First-principles data

O vacancy with added H and F near the a-HfO2/a-SiO2 interface, 1.2 Å into the amorphous HfO2 from interface 1 / HSE06 (remark: one site in one model; not checked against measurements) / binding energy (positive if bound) relative to a free H atom and a free F atom (charge +1 before and after): 7.34 eV / binding energy (positive if bound) relative to a free H atom and a free F atom (charge 0 before and after): 9.05 eV / binding energy (positive if bound) relative to a free H atom and a free F atom (Fermi level at the CBM of amorphous HfO2): 9.05 eV